| crystal | case | method | remark | ε(+1/0) − E$_{VBM}$, Si$_{0.5}$Ge$_{0.5}$ [eV] | trap level (+1/0) below E$_{C}$ of Si$_{0.5}$Ge$_{0.5}$ [eV] | +1/0 trap level above the valence band edge of amorphous SiO$_{2}$ [eV] | E$_{CBM}$(a-SiO$_{2}$) − ε(+1/0) [eV] |
|---|---|---|---|---|---|---|---|
| interstitial H near SiO$_{2}$ on Si-strained Si$_{0.5}$Ge$_{0.5}$(001) | host a-SiO$_{2}$, depth from interface 2: 0.4 Å, bonded neighbors: 1 Si at q = +1, 1 Si at q = -1 | DFT-HSE06 | one site in one model; includes a wider rearrangement of the stack; its rebonding leaves an atom further out short of a bond; its depth differs with its charge; this method missed its lab check | 0.29 | 0.45 | 4.94 | 2.53 |